Computed values

Q: What does r2SCAN shifted to the HSE06 gap + spin-orbit coupling give for SrYb(CN2)Cl2 (space group Cm)?
A: The refractive index in the long-wavelength limit is 1.88, the high-frequency dielectric constant is 3.53, the refractive index n (λ = 589 nm) is 1.97, the optical anisotropy Δn in the long-wavelength limit is 0.228, the birefringence at 589 nm is 0.251 and the lowest photon energy with direct absorption coefficient α_dir ≥ 1 μm⁻¹ is 2.73 eV.

Task: estimate the r2SCAN+rVV10 shifted to the HSE06 gap result for defect chalcopyrite HgAl2Te4.
Answer: refractive index in the long-wavelength limit 2.85, high-frequency dielectric constant 8.15, refractive index n (λ = 589 nm) 3.34, optical anisotropy Δn in the long-wavelength limit 0.040, birefringence at 589 nm 0.055 and lowest photon energy with direct absorption coefficient α_dir ≥ 1 μm⁻¹ 2.02 eV

Q: What does r2SCAN+U+rVV10 shifted to the HSE06 gap give for Co(H2PO4)2·2H2O (space group P2_1/c)?
A: The refractive index in the long-wavelength limit is 1.58, the high-frequency dielectric constant is 2.50, the refractive index n (λ = 589 nm) is 1.59, the optical anisotropy Δn in the long-wavelength limit is 0.052, the birefringence at 589 nm is 0.053 and the νd is 77.

Q: What does r2SCAN shifted to the HSE06 gap give for beta-NaN3?
A: The refractive index in the long-wavelength limit is 1.71, the high-frequency dielectric constant is 2.91, the refractive index n (λ = 589 nm) is 1.74, the optical anisotropy Δn in the long-wavelength limit is 0.840, the birefringence at 589 nm is 0.912 and the lowest photon energy with direct absorption coefficient α_dir ≥ 1 μm⁻¹ is 6.06 eV.
When NaN3 (R-3m) is measured, the refractive index is 1.52 (along c), the electronic permittivity is 2.2 and the size of the birefringence is 0.36 (at 589 nm).

Task: estimate the r2SCAN shifted to the HSE06 gap result for Sb2O5 (space group Pbam).
Answer: refractive index in the long-wavelength limit 2.01, high-frequency dielectric constant 4.06, refractive index n (λ = 589 nm) 2.19, optical anisotropy Δn in the long-wavelength limit 0.058, birefringence at 589 nm 0.170 and lowest photon energy with direct absorption coefficient α_dir ≥ 1 μm⁻¹ 1.96 eV
When Sb2O5 (C2/c) is measured, the refractive index is 2 (at 589 nm).

Task: estimate the r2SCAN shifted to the HSE06 gap + spin-orbit coupling result for BaPbSi2O6 (space group Cmcm).
Answer: refractive index in the long-wavelength limit 1.78, high-frequency dielectric constant 3.16, refractive index n (λ = 589 nm) 1.81, optical anisotropy Δn in the long-wavelength limit 0.039, birefringence at 589 nm 0.042 and νd 38

Task: estimate the r2SCAN+rVV10 shifted to the HSE06 gap result for TlAg2YBr6 (space group R3).
Answer: refractive index in the long-wavelength limit 2.03, high-frequency dielectric constant 4.10, refractive index n (λ = 589 nm) 2.09, optical anisotropy Δn in the long-wavelength limit 0.007, birefringence at 589 nm 0.007 and νd 21

Task: estimate the r2SCAN+rVV10 shifted to the HSE06 gap result for C12H28Br12Cu6N4Pb (space group R-3).
Answer: refractive index in the long-wavelength limit 1.89, high-frequency dielectric constant 3.57, refractive index n (λ = 589 nm) 1.94, optical anisotropy Δn in the long-wavelength limit 0.030, birefringence at 589 nm 0.033 and νd 24